We ran hybrid DFT (HSE06) on FeSnPb in Ima2, No. 46 and found that its theoretical energy band gap is 0.00 eV.
We ran OFR2 on Hf6CoSe2 in P-62m, No. 189 and found that its N(E) within ~0.2 eV of EF is 0.504 states/eV per atom.
We ran DFT-PBEsol on Mg4Pt2GaSn in P-6m2, No. 187 (under uniaxial strain of +1% in the [1-100] direction) and found that its N(E) within ~0.2 eV of EF is 0.186 states/eV per atom, its E_strained − E_unstrained is 0.522 meV per atom and its uniaxial normal stress (compression negative) is 0.969 GPa.
When GePb6C6Sn in R3m, No. 160 is calculated with MACE-MPA-0 (machine-learned potential), the atomic volume is 20.1 A^3/atom.
When MnAu2 in C2/m, No. 12 (at the lattice parameters of MnPd2) is calculated with PBEsol+DMFT, the maximum PM-phase persistent d-shell moment is 3.735 μB and the maximum equal-time d-shell moment is 3.837 μB.
When Nb2MoS2Se4 in P3m1, No. 156 is calculated with GFN1-xTB (tight binding) (remark: doubtful: it relaxed to a cell whose proportions differ from the given one's by over 8%), the atomic volume is 18.2 A^3/atom.
When WO2 in R3m, No. 160 is calculated with rev-vdW-DF2, the theoretical energy band gap is 1.02 eV.
When CaTl2I4 in C2/m is calculated with DFT (r2SCAN), the ΔHf is -1.35 eV atom⁻¹.
We ran DFT (LDA) on T′-La2CuO4 in I4/mmm (+1.2% shear strain between [100] and [001]) and found that its N(E) within ~0.2 eV of EF is 0.168 states/eV per atom, its E_strained − E_unstrained is 0.326 meV per atom and its σ_shear is 0.627 GPa.
We ran DFT (r2SCAN) on ZnSbAs in P3m1, No. 156 (biaxial ε∥ = -4.5%, (0001) plane) and found that its εzz (z normal to the (0001) plane) is 4.341 %.
We ran DFT (LDA) on FePt2Ag in P4/mmm and found that its N(E) within ~0.2 eV of EF is 0.686 states/eV per atom, its average band velocity magnitude at EF is 4.962 10⁵ m/s, its degree of spin polarisation around EF is -25.83 %, its highest spin moment of any atom is 2.776 μB, its magnetocrystalline anisotropy energy E_MCA (positive favors an easy axis) is 1.124 meV per atom and its volumetric magnetocrystalline anisotropy Kmc (positive for easy axis, negative for easy plane) is 12.38 MJ/m³.
We ran vdW-DF on RuIr3O8 in Immm, No. 71 and found that its atomic volume is 11.2 A^3/atom.